With r2SCAN on r2SCAN+rVV10 geometries, we obtain for a freestanding (001)-oriented HfO2 thin film 6 cation layers thick, cut from the ferroelectric orthorhombic Pca2_1 phase (polar axis c, 1×2 cell, with 2 × (OH⁻ added on the positive face and H⁺ added on the negative face), doped with 1 La for Hf and 1 interstitial H per 52 Å² cell, dopants in the outermost cation layer at the polarization's positive face) (remark: not checked against measurements; includes a lasting rearrangement of the host; sensitive to the arrangement of H) a change in vacuum-level offset upon doping (positive-polarization face minus negative-polarization face) of -0.39 eV.

With LAK on r2SCAN geometries, we obtain for an In atom (bonded to 6 O; 3.85 Å from the defect) at an O vacancy (charge 0; the missing O was bonded to 2 Ga and 1 Zn; nearest metals Ga at 1.6 Å, Ga at 1.6 Å, Zn at 2.0 Å, Zn at 3.8 Å and In at 3.8 Å) in InGaZnO4 (amorphous) (remark: such values missed their lab check, which had only other elements; a learned potential made the glass) a ¹¹⁵In NQCC (C_Q) of -230 MHz.

Calculations on Ta(HF)NF2* → TaNF2* + HF* on the N-terminated ε-TaN(10-11) surface with RPBE//rev-vdW-DF2 (remark: freeing the products takes more than this barrier; a reactant or product has no intact minimum; further bonds break past the saddle) yield a transition-state energy relative to the adsorbed reactant of 0.05 eV.

With r2SCAN+rVV10, we obtain for the reaction Si-OH + HCl → Si-Cl + H2O of one molecule with one Si-OH bond in amorphous SiO2 with one OH group per six Si atoms (Si36O75H6 model) (at one 1.61 Å bond picked for a low transition state, with the attacked Si bonded to 4 O, and the leaving O to 1 H and 1 Si at an angle of 125° to the bond) (remark: the glass is a bond-switching model) a ZPVE contribution to the reactant-complex energy (w.r.t. the infinitely separated molecule and glass) of 0.06 eV and a ZPVE correction to the reaction energy (free molecule and guest-free glass as reactants, by-product released to the gas phase) of 0.05 eV.

Calculations on the reaction IrI(CO)2(g) + e⁻ → IrI(CO)⁻(g) + CO(g) with PBE0-D3(BJ)//ωB97X-D3(BJ) (remark: not checked against measurements) yield a 0 K thermochemical threshold energy of -0.57 eV.

Calculations on wurtzite Ga0.75Sc0.25N doped with 12.5% B on the cation sites (stress-free, one quasi-random Ga30Sc12B6N48 cell) with r2SCAN+rVV10 yield a volume per cation of 22.69 Å3, a c/a axial ratio of 1.551 and a mean internal coordinate u of 0.3844.

Calculations on the N–Xe pair (neutral atoms, isolated) (lowest electronic state found, relative to the separate atoms) with scalar-relativistic MP2 (remark: not checked against measurements) yield an interaction energy at a separation of 3 Å of 0.103 eV and an interaction energy at a separation of 3.25 Å of 0.026 eV.

With LAK on r2SCAN geometries, we obtain for an O atom (neighbours Zn at 2.02 Å (which has 4 O), Zn at 2.03 Å (4 O), In at 2.08 Å (4 O), In at 2.29 Å (6 O); 5.34 Å from the defect) at an O vacancy (charge +1; the missing O was bonded to 2 In and 2 Zn; nearest metals Zn at 2.1 Å, Zn at 2.2 Å, In at 2.3 Å, In at 2.6 Å and Zn at 3.3 Å) in non-crystalline In-Zn oxide of metal composition In:Zn = 1:2 (remark: not checked against measurements; a learned potential made the glass; it may ionize in a larger cell; this form is never the stable one in HSE06) a ¹⁷O isotropic hfcc of -39.9 MHz, a ¹⁷O hyperfine principal value (smallest in magnitude) of -30.2 MHz, a principal value of A(¹⁷O) with the second-largest magnitude of -30.5 MHz and a largest-magnitude ¹⁷O A-tensor principal component of -59.1 MHz.

With rev-vdW-DF2//r2SCAN+rVV10, we obtain for the reaction O-H* + GaMe3 → O-GaMe2* + CH4 (GaMe3 = trimethylgallium) on amorphous SiO2 surface with an OH density of 4.1 nm⁻² (1.45 nm² cell) (remark: not checked against measurements; one patch of a glass that a learned potential made; the slab has a lower form) a ΔE, separated reactants → adsorbed products of -1.67 eV, a ΔE_rxn (separated reactants → separated products) of -1.60 eV and an energy required to desorb the gaseous product of 0.07 eV.

Calculations on PtAl2 (space group Fm-3m) (fluorite-type structure, in tension along [111], other stresses relaxed) with r²SCAN (remark: not checked against measurements; in r2SCAN an instability sets in before the peak) yield a critical engineering strain εc at peak tensile stress of 32.5 %.

Calculations on a Te_Si-V_Si pair in Si (charge -1, spin 1/2, about Cs symmetry, nucleus: Si with 4 Si at 2.36 to 2.39 Å, 4.05 Å from the atom with the most spin, mean of 2 alike) with r2SCAN on HSE06 geometries yield a Voronoi spin population of the atom of 0.032 electrons.

Calculations on an O atom (bonded to 3 Mo of the surface) of the adsorbed product of the step OMe* → O* + CH3* (earlier: OMe is adsorbed alone) on clean Mo(110) (coverage 0.89 per nm²) with r2SCAN on r2SCAN+rVV10 geometries (remark: the product may have lower forms) yield an initial-state Bader charge of O (no core hole) of -1.12 e, a Bader charge of O with the core hole (hole charge included) of -0.77 e and a screening electrons gained by the adsorbate with the core hole (Bader count, which overstates charge transfer) of 0.66.